Simulation summary

[DFT-r2SCAN] amorphous In-Ga-Zn oxide (In:Ga:Zn = 1:3:2), Zn atom (neighbours O at 1.89, 1.94 and 1.99 Å; H at 1.68 Å; nearest metal Ga at 3.16 Å; 1.68 Å from the defect) at an O vacancy holding one H (charge 0; as H on metal; the missing O was bonded to 2 Ga and 1 Zn; nearest metals Ga at 1.6 Å, Ga at 1.9 Å, Zn at 2.2 Å, Ga at 3.2 Å and Ga at 3.3 Å) (remark: a learned potential made the glass; this form is never the stable one in HSE06): net s spin on the atom (in its PAW sphere) = 0.017 electrons, net p spin on the atom (in its PAW sphere) = 0.027 electrons, net d spin on the atom (in its PAW sphere) = 0.014 electrons
[LAK on r2SCAN geometries] In-Ga-Zn oxide (amorphous, 2:3:1 metal atomic ratio), In atom (neighbours O at 2.09, 2.11, 2.13, 2.21 and 2.32 Å; nearest metal In at 2.99 Å; 1.93 Å from the defect) at an O vacancy holding one H (charge 0; as H on metal; the missing O was bonded to 2 In, 1 Ga and 1 Zn; nearest metals In at 1.9 Å, In at 2.0 Å, In at 2.6 Å, In at 2.8 Å and Ga at 3.4 Å) (remark: a learned potential made the glass; this form is never the stable one in HSE06): net s spin on the atom (in its PAW sphere) = 0.027 electrons, net p spin on the atom (in its PAW sphere) = 0.039 electrons, net d spin on the atom (in its PAW sphere) = 0.011 electrons
[HSE06 on r2SCAN geometries] In-Ga-O in the amorphous phase (In:Ga at. ratio 1:2), O atom (neighbours Ga at 1.83 Å (which has 5 O), Ga at 1.90 Å (5 O), In at 2.11 Å (4 O); 3.2 Å from the defect) at an O vacancy (charge +1; the missing O was bonded to 1 In and 3 Ga; nearest metals Ga at 2.1 Å, In at 2.1 Å, Ga at 2.2 Å, Ga at 2.4 Å and Ga at 3.2 Å) (remark: a learned potential made the glass; it may ionize in a larger cell; this form is never the stable one in HSE06): net s spin on the atom (in its PAW sphere) = 0.010 electrons, net p spin on the atom (in its PAW sphere) = 0.056 electrons
[DFT-r2SCAN] a-InGaZnO4 cooled at a rate of 3 × 10¹² K/s, Ga atom (neighbours O at 1.80, 1.82, 1.84 and 1.93 Å; nearest metal In at 2.98 Å; 2.61 Å from the defect) at interstitial H (charge 0; as H on metal; nearest metals Zn at 1.8 Å, Ga at 2.1 Å, Ga at 2.4 Å, Ga at 2.6 Å and Ga at 3.3 Å) (remark: a learned potential made the glass; the structure isn't a minimum in HSE06; this form is never the stable one in HSE06): net s spin on the atom (in its PAW sphere) = -0.001 electrons, net p spin on the atom (in its PAW sphere) = -0.002 electrons, net d spin on the atom (in its PAW sphere) = 0.000 electrons
[HSE06 on r2SCAN geometries] amorphous Ga2O3, H atom (neighbours Ga at 1.61 Å (which has 4 O), Ga at 1.76 Å (3 O); nearest O at 2.55 and 2.56 Å) at an O vacancy holding one H (charge 0; as H on metal; the missing O was bonded to 3 Ga; nearest metals Ga at 1.7 Å, Ga at 1.8 Å, Ga at 2.1 Å, Ga at 3.4 Å and Ga at 3.4 Å) (remark: a learned potential made the glass; this form is never the stable one in HSE06): net s spin on the atom (in its PAW sphere) = 0.029 electrons
[LAK on r2SCAN geometries] In-Zn-O in the amorphous phase (In:Zn at. ratio 1:3), O atom (neighbours Zn at 1.97 Å (which has 4 O), Zn at 1.99 Å (4 O), Zn at 2.00 Å (4 O), Zn at 2.06 Å (4 O); 2.39 Å from the defect) at interstitial H (charge 0; as H on metal; nearest metals Zn at 1.7 Å, Zn at 2.0 Å, Zn at 2.0 Å, Zn at 2.7 Å and Zn at 3.1 Å) (remark: a learned potential made the glass; the structure isn't a minimum in HSE06; this form is never the stable one in HSE06): net s spin on the atom (in its PAW sphere) = 0.005 electrons, net p spin on the atom (in its PAW sphere) = 0.077 electrons
[LAK on r2SCAN geometries] In-Zn-O in the amorphous phase (In:Zn at. ratio 1:1), In atom (neighbours O at 2.06, 2.14, 2.15, 2.22 and 2.24 Å; nearest metal Zn at 2.90 Å; 3.84 Å from the defect) at interstitial H (charge 0; as H on metal; nearest metals Zn at 1.8 Å, Zn at 1.8 Å, Zn at 2.9 Å, Zn at 3.1 Å and In at 3.6 Å) (remark: a learned potential made the glass; this form is never the stable one in HSE06): net s spin on the atom (in its PAW sphere) = -0.003 electrons, net p spin on the atom (in its PAW sphere) = -0.002 electrons, net d spin on the atom (in its PAW sphere) = 0.002 electrons
[DFT-r2SCAN] In-Ga-Zn oxide (amorphous, 1:3:6 metal atomic ratio), O atom (neighbours Ga at 1.90 Å (which has 3 O), Zn at 2.00 Å (4 O), Zn at 2.04 Å (5 O), Zn at 2.04 Å (4 O); 2.76 Å from the defect) at an O vacancy (charge +1; the missing O was bonded to 1 Ga and 3 Zn; nearest metals Ga at 1.6 Å, Zn at 2.0 Å, Zn at 2.0 Å, Zn at 2.6 Å and Zn at 3.5 Å) (remark: a learned potential made the glass; this form is never the stable one in HSE06): net s spin on the atom (in its PAW sphere) = 0.005 electrons, net p spin on the atom (in its PAW sphere) = 0.046 electrons
[LAK on r2SCAN geometries] In-Zn-O in the amorphous phase (In:Zn at. ratio 2:1), In atom (neighbours O at 2.07, 2.10 and 2.14 Å; nearest metal Zn at 2.90 Å; 1.77 Å from the defect) with the most spin in its sphere at an O vacancy (charge +1; the missing O was bonded to 2 In and 2 Zn; nearest metals In at 1.8 Å, Zn at 2.3 Å, Zn at 2.6 Å, In at 2.6 Å and Zn at 3.3 Å) (remark: a learned potential made the glass; it may ionize in a larger cell; this form is never the stable one in HSE06): net s spin on the atom (in its PAW sphere) = 0.143 electrons, net p spin on the atom (in its PAW sphere) = 0.089 electrons, net d spin on the atom (in its PAW sphere) = 0.000 electrons
[HSE06 on r2SCAN geometries] In-Zn-O in the amorphous phase (In:Zn at. ratio 1:2), O atom (neighbours Zn at 1.96 Å (which has 4 O), Zn at 1.97 Å (4 O), Zn at 2.01 Å (4 O), Zn at 2.02 Å (4 O); 2.6 Å from the defect) at interstitial H (charge 0; as H on metal; nearest metals Zn at 1.7 Å, In at 2.4 Å, Zn at 2.8 Å, In at 2.9 Å and Zn at 3.1 Å) (remark: a learned potential made the glass; the structure isn't a minimum in HSE06; this form is never the stable one in HSE06): net s spin on the atom (in its PAW sphere) = 0.004 electrons, net p spin on the atom (in its PAW sphere) = 0.084 electrons
[LAK on r2SCAN geometries] Ga-Zn-O in the amorphous phase (Ga:Zn at. ratio 1:1), Zn atom (neighbours O at 1.89, 1.93, 1.97 and 2.03 Å; nearest metal Zn at 2.96 Å; 5.11 Å from the defect) at an O vacancy holding one H (charge 0; as H on metal; the missing O was bonded to 2 Ga and 1 Zn; nearest metals Ga at 1.9 Å, Ga at 1.9 Å, Zn at 2.0 Å, Ga at 3.6 Å and Ga at 3.6 Å) (remark: a learned potential made the glass; it may ionize in a larger cell; this form is never the stable one in HSE06): net s spin on the atom (in its PAW sphere) = 0.003 electrons, net p spin on the atom (in its PAW sphere) = 0.004 electrons, net d spin on the atom (in its PAW sphere) = 0.004 electrons
[LAK on r2SCAN geometries] In-Ga-Zn oxide (amorphous, 1:1:4 metal atomic ratio), Ga atom (neighbours O at 1.82, 1.86 and 1.90 Å; nearest metal In at 3.02 Å; 1.74 Å from the defect) with the most spin in its sphere at an O vacancy (charge +1; the missing O was bonded to 1 In, 1 Ga and 1 Zn; nearest metals Ga at 1.7 Å, In at 2.1 Å, Zn at 2.4 Å, In at 3.5 Å and In at 3.5 Å) (remark: a learned potential made the glass; it may ionize in a larger cell; this form is never the stable one in HSE06): net s spin on the atom (in its PAW sphere) = 0.089 electrons, net p spin on the atom (in its PAW sphere) = 0.080 electrons, net d spin on the atom (in its PAW sphere) = 0.013 electrons
[HSE06 on r2SCAN geometries] In-Ga-Zn oxide (amorphous, 1:4:1 metal atomic ratio), In atom (neighbours O at 2.11, 2.11, 2.13, 2.21 and 2.28 Å; nearest metal Ga at 3.08 Å; 5.36 Å from the defect) at an O vacancy (charge +1; the missing O was bonded to 3 Ga; nearest metals Ga at 1.8 Å, Ga at 2.4 Å, Ga at 2.8 Å, Ga at 2.9 Å and Ga at 3.1 Å) (remark: a learned potential made the glass; this form is never the stable one in HSE06): net s spin on the atom (in its PAW sphere) = 0.001 electrons, net p spin on the atom (in its PAW sphere) = 0.001 electrons, net d spin on the atom (in its PAW sphere) = 0.000 electrons
[DFT-r2SCAN] amorphous Ga-Zn oxide (Ga:Zn = 1:2), Zn atom (neighbours O at 1.92, 2.01 and 2.03 Å; H at 1.61 Å; nearest metal Zn at 2.78 Å; 1.61 Å from the defect) at an O vacancy holding one H (charge 0; as H on metal; the missing O was bonded to 1 Ga and 3 Zn; nearest metals Ga at 2.0 Å, Zn at 2.0 Å, Zn at 2.3 Å, Zn at 2.6 Å and Ga at 3.5 Å) (remark: a learned potential made the glass; this form is never the stable one in HSE06): net s spin on the atom (in its PAW sphere) = 0.006 electrons, net p spin on the atom (in its PAW sphere) = 0.007 electrons, net d spin on the atom (in its PAW sphere) = 0.003 electrons
[LAK on r2SCAN geometries] In-Ga-Zn oxide (amorphous, 4:2:3 metal atomic ratio), O atom (neighbours In at 2.12 Å (which has 6 O), In at 2.15 Å (4 O), In at 2.16 Å (5 O), In at 2.27 Å (6 O); 2.86 Å from the defect) at an O vacancy (charge +1; the missing O was bonded to 2 In and 1 Zn; nearest metals In at 2.0 Å, Zn at 2.1 Å, In at 2.2 Å, Ga at 3.5 Å and In at 3.5 Å) (remark: a learned potential made the glass; it may ionize in a larger cell; this form is never the stable one in HSE06): net s spin on the atom (in its PAW sphere) = 0.006 electrons, net p spin on the atom (in its PAW sphere) = 0.036 electrons
[DFT-r2SCAN] In-Ga-Zn oxide (amorphous, 5:1:6 metal atomic ratio), In atom (neighbours O at 2.13, 2.15, 2.15, 2.22, 2.24 and 2.26 Å; nearest metal Zn at 2.97 Å; 4.42 Å from the defect) at interstitial H (charge 0; as H on metal; nearest metals Zn at 1.7 Å, In at 2.3 Å, In at 2.5 Å, In at 3.1 Å and Zn at 3.2 Å) (remark: a learned potential made the glass; the structure isn't a minimum in HSE06; this form is never the stable one in HSE06): net s spin on the atom (in its PAW sphere) = -0.001 electrons, net p spin on the atom (in its PAW sphere) = 0.000 electrons, net d spin on the atom (in its PAW sphere) = 0.001 electrons
[LAK on r2SCAN geometries] Ga-Zn-O in the amorphous phase (Ga:Zn at. ratio 5:1), Ga atom (neighbours O at 1.83, 1.89 and 1.90 Å; nearest metal Ga at 3.22 Å; 1.85 Å from the defect) with the most spin in its sphere at an O vacancy (charge +1; the missing O was bonded to 1 Ga and 2 Zn; nearest metals Ga at 1.9 Å, Zn at 2.3 Å, Zn at 2.5 Å, Ga at 3.3 Å and Ga at 3.5 Å) (remark: a learned potential made the glass; this form is never the stable one in HSE06): net s spin on the atom (in its PAW sphere) = 0.126 electrons, net p spin on the atom (in its PAW sphere) = 0.104 electrons, net d spin on the atom (in its PAW sphere) = 0.004 electrons
[DFT-r2SCAN] In-Ga-O in the amorphous phase (In:Ga at. ratio 1:5), O atom (neighbours Ga at 1.78 Å (which has 3 O), In at 2.09 Å (6 O), In at 2.19 Å (6 O); 3.19 Å from the defect) at an O vacancy holding one H (charge 0; as H on metal; the missing O was bonded to 1 In and 2 Ga; nearest metals In at 1.9 Å, Ga at 2.0 Å, Ga at 2.3 Å, Ga at 3.2 Å and Ga at 3.6 Å) (remark: a learned potential made the glass; this form is never the stable one in HSE06): net s spin on the atom (in its PAW sphere) = 0.002 electrons, net p spin on the atom (in its PAW sphere) = 0.044 electrons
[DFT-r2SCAN] amorphous Ga-Zn oxide (Ga:Zn = 1:5), O atom (neighbours Zn at 1.92 Å (which has 3 O), Zn at 1.97 Å (4 O), Zn at 2.13 Å (4 O), Zn at 2.18 Å (5 O); 2.4 Å from the defect) at an O vacancy (charge +1; the missing O was bonded to 1 Ga and 2 Zn; nearest metals Ga at 1.8 Å, Zn at 1.8 Å, Zn at 1.8 Å, Zn at 3.1 Å and Zn at 3.4 Å) (remark: a learned potential made the glass; this form is never the stable one in HSE06): net s spin on the atom (in its PAW sphere) = 0.005 electrons, net p spin on the atom (in its PAW sphere) = 0.053 electrons
[HSE06 on r2SCAN geometries] In-Zn-O in the amorphous phase (In:Zn at. ratio 1:5), O atom (neighbours Zn at 1.99 Å (which has 3 O), Zn at 2.12 Å (5 O), Zn at 2.15 Å (4 O), Zn at 2.21 Å (4 O), In at 2.25 Å (6 O); 2.54 Å from the defect) at an O vacancy (charge +1; the missing O was bonded to 4 Zn; nearest metals Zn at 1.8 Å, Zn at 1.9 Å, Zn at 2.0 Å, Zn at 2.5 Å and Zn at 3.2 Å) (remark: a learned potential made the glass; this form is never the stable one in HSE06): net s spin on the atom (in its PAW sphere) = 0.003 electrons, net p spin on the atom (in its PAW sphere) = 0.034 electrons
[DFT-r2SCAN] amorphous In-Ga-Zn oxide (In:Ga:Zn = 1:2:1), In atom (neighbours O at 2.10, 2.21, 2.28 and 2.46 Å; nearest metal Ga at 2.87 Å; 2.55 Å from the defect) with the most spin in its sphere at an O vacancy holding one H (charge 0; as H on metal; the missing O was bonded to 1 In and 2 Ga; nearest metals Ga at 1.9 Å, In at 2.6 Å, Ga at 2.7 Å, In at 3.0 Å and In at 3.6 Å) (remark: a learned potential made the glass; this form is never the stable one in HSE06): net s spin on the atom (in its PAW sphere) = 0.231 electrons, net p spin on the atom (in its PAW sphere) = 0.094 electrons, net d spin on the atom (in its PAW sphere) = -0.005 electrons
[LAK on r2SCAN geometries] amorphous In-Ga-Zn oxide (In:Ga:Zn = 1:1:2), O atom (neighbours Zn at 1.98 Å (which has 5 O), Zn at 2.03 Å (3 O), Ga at 2.05 Å (5 O), In at 2.09 Å (4 O); 2.38 Å from the defect) at an O vacancy holding one H (charge 0; as H on metal; the missing O was bonded to 1 In and 2 Zn; nearest metals In at 1.6 Å, Zn at 2.2 Å, Zn at 2.4 Å, Zn at 3.1 Å and Ga at 3.4 Å) (remark: a learned potential made the glass; it may ionize in a larger cell; this form is never the stable one in HSE06): net s spin on the atom (in its PAW sphere) = 0.005 electrons, net p spin on the atom (in its PAW sphere) = 0.081 electrons
[DFT-r2SCAN] In-Ga-O in the amorphous phase (In:Ga at. ratio 2:1), In atom (neighbours O at 1.95, 2.03, 2.04 and 2.07 Å; nearest metal In at 3.12 Å; 4.68 Å from the defect) at an O vacancy (charge +1; the missing O was bonded to 2 In and 1 Ga; nearest metals Ga at 1.9 Å, In at 2.0 Å, In at 2.7 Å, In at 3.3 Å and In at 3.5 Å) (remark: a learned potential made the glass; it may ionize in a larger cell; this form is never the stable one in HSE06): net s spin on the atom (in its PAW sphere) = 0.002 electrons, net p spin on the atom (in its PAW sphere) = 0.001 electrons, net d spin on the atom (in its PAW sphere) = 0.000 electrons